DFT results

According to PBE, CaAgNiP2 (space group I-4m2) has a density of states N(E) averaged over approximately EF ± 0.2 eV of 0.261 states/eV per atom.